Simulation summary

Calculations on GaCuRhCa2 (Imm2) with r²SCAN yield an enthalpy of formation of -0.49 eV/atom.
Calculations on Bi4KF13 (I-4) with r²SCAN yield a hole eff. mass (ab plane) of 7.7 m_e and a m_h* (∥ c) of 4.2 m_e.
Calculations on Sr3Si8P14 (P2_1/c) with r²SCAN yield a ∂E_g/∂p of -25.1 meV/GPa, a calculated band gap volume deformation potential of 1.40 eV, a calculated logarithmic volume derivative of the minimum direct bandgap of 0.32 eV and a bulk modulus of 55.8 GPa.
Calculations on FeNi2Se4 (C2/m) with r²SCAN yield a second-order elastic constant C11 of 98.5 GPa, a second-order elastic constant C12 of 43.3 GPa, a second-order elastic constant C13 of 43.5 GPa, a second-order elastic constant C22 of 130 GPa, a second-order elastic constant C23 of 51.4 GPa and a second-order elastic constant C33 of 126 GPa.
With r²SCAN, we obtain for CuLuSb2 (P4/nmm) a maximum ρλ over the transport axes of 48.1 ×10⁻¹⁶ Ω m².
With r²SCAN, we obtain for TaFe5 (F-43m) an ε″ (interband, 0.5 eV) of 34, an ε″ (interband, 0.75 eV) of 53, an ε″ (interband, 1 eV) of 47, an ε″ (interband, 1.25 eV) of 33, an ε″ (interband, 1.5 eV) of 35 and an ε″ (interband, 2 eV) of 31.
Calculations on Cd2Rb2O3 (P2_1/c) with r²SCAN yield an enthalpy of formation of -1.26 eV/atom.
With r²SCAN, we obtain for Mg14AlSi (Amm2) a real part of the relative permittivity at 633 nm of -32 and an Im(ε) at 633 nm of 15.
With r²SCAN, we obtain for CuPd2 (I4/mmm) a Pd 4d electron count per atom (filled states) of 9.4, an occupied Pd 4d band centre relative to E_F of -2.47 eV, a Cu 3d electron count per atom (filled states) of 9.8 and an occupied Cu 3d band centre relative to E_F of -2.05 eV.
Calculations on ZnGa12Al7 (R-3) with r²SCAN yield an intensity reflection coefficient at 450 nm of 90 %, an intensity reflection coefficient at 550 nm of 90 %, an intensity reflection coefficient at 633 nm of 90 % and an intensity reflection coefficient at 650 nm of 90 %.
With r2SCAN+rVV10 shifted to the HSE06 gap, we obtain for VTiSe2I2 (Imm2) a refractive index extrapolated to infinite wavelength of 2.75, a high-frequency relative permittivity of 7.57, an index of refraction at 589 nm of 3.27, a Δn (long-wavelength limit) of 0.114, a birefringence at 589 nm of 0.523 and a direct-transition absorption onset at α = 1 × 10⁴ cm⁻¹ of 1.53 eV.
Calculations on ZnNb4C2As (P-6m2) with r²SCAN yield a CIELAB lightness L* of 76, a colour parameter a* of 2, a b* of 1 and a CIELAB chroma of 2.
With r²SCAN, we obtain for Al9Fe3Si (P6_3/mmc) an average volume per atom of 13.7 Å^3/atom.
With r2SCAN+U, we obtain for barium hypomanganate (Ba3Mn2O8) (R-3m) an average spin moment m_s per Mn site including the moments it induces of 2 μ_B.
Calculations on AlV4C2As (P-6m2) with r²SCAN yield an intensity reflection coefficient at 450 nm of 46 %, an intensity reflection coefficient at 550 nm of 51 %, an intensity reflection coefficient at 633 nm of 52 % and an intensity reflection coefficient at 650 nm of 52 %.
With r²SCAN, we obtain for Ga14Ca13 (C2/m) an enthalpy of formation of -0.52 eV/atom.
With r²SCAN, we obtain for SnPt5P (P4/mmm) a B_0 of 220 GPa.
With r²SCAN, we obtain for Mn2CaP2 (P-3m1) a separation of the two highest valence bands in the VBM spin channel of 0.03 eV.
With r²SCAN, we obtain for GaPtRhSc (I-4m2) a mean net atomic charge of Sc from Bader analysis of 1.62 e, a mean net atomic charge of Rh from Bader analysis of -0.76 e, a mean net atomic charge of Pt from Bader analysis of -1.27 e and a mean net atomic charge of Ga from Bader analysis of 0.41 e.
Calculations on dicalcium ferrite (Ca2Fe2O5) (Ima2) with r²SCAN yield a critical temperature for antiferromagnetic order of 712 K, a MFA critical temperature T_c of 1040 K, an asymptotic Curie temperature of -1020 K, a total magnon bandwidth W_mag of 126 meV, a maximum magnon velocity of 40 km s⁻¹ and a slowest magnon speed of 33 km s⁻¹. In the lab, Ca2Fe2O5 (Pnma) shows a Curie-Weiss temperature of -615 K. In the lab, Ca2Fe2O5 (orthorhombic, Pnma) shows a Néel temperature of 730 K.
Calculations on AmLiFr2I6 (Fm-3m) with r2SCAN+rVV10 yield an EFG V_zz (Fr) of -0.72 ×10²¹ V/m², a (V_xx − V_yy)/V_zz at the Fr site of 0.00, an EFG V_zz (Li) of 0.00 ×10²¹ V/m², an EFG V_zz (I) of 15.0 ×10²¹ V/m², a (V_xx − V_yy)/V_zz at the I site of 0.20 and a magnitude of the I quadrupole coupling constant of 250 MHz.
With r²SCAN, we obtain for Al3ZnSr3Ge2 (P-62m) an ε″ (interband, 0.5 eV) of 17, an ε″ (interband, 0.75 eV) of 14, an ε″ (interband, 1 eV) of 37, an ε″ (interband, 1.25 eV) of 42, an ε″ (interband, 1.5 eV) of 32 and an ε″ (interband, 2 eV) of 23.
With r²SCAN, we obtain for the Mössbauer hyperfine parameters of 193Ir in IrRa3O6 (C2/m) an Ir isomer shift relative to Ir metal of 0.93 mm/s.
Calculations on Ir5Co4 (Immm) with r²SCAN yield a second-order elastic constant C44 of 181 GPa, a second-order elastic constant C55 of 206 GPa and a second-order elastic constant C66 of 105 GPa.
With r²SCAN, we obtain for ZnIr2Ca2Ge3 (Cm) an intensity reflection coefficient at 450 nm of 40 %, an intensity reflection coefficient at 550 nm of 50 %, an intensity reflection coefficient at 633 nm of 57 % and an intensity reflection coefficient at 650 nm of 57 %.
Calculations on CeCm4N5 (R-3m) with r²SCAN yield an ε″ (interband, 3 eV) of 6.3 and an ε″ (interband, 5 eV) of 5.8.
With r2SCAN+U+rVV10, we obtain for VTl4Cl7 (C2/m) an average volume per atom of 28.5 Å^3/atom.
With r²SCAN, we obtain for HfMgLi2Se4 (P2/m) an average volume per atom of 20.5 Å^3/atom.
With HSE06, we obtain for NaTlI2 (R-3m) a calculated E_g of 3.29 eV.
Calculations on CaMnOS (Cmc21) with HSE06 yield a calculated E_g of 3.74 eV.
Calculations on Rh4Ni5Fe (C2/m) with r²SCAN yield a maximum ρλ over the transport axes of 11.9 ×10⁻¹⁶ Ω m² and a transport spin polarisation of 39 %.
Calculations on Sr2HfTiO6 (Fm-3m) with r²SCAN yield a ∂E_g/∂p of 16.6 meV/GPa, a calculated band gap volume deformation potential of -3.01 eV, a calculated logarithmic volume derivative of the minimum direct bandgap of -3.01 eV and a bulk modulus of 182 GPa.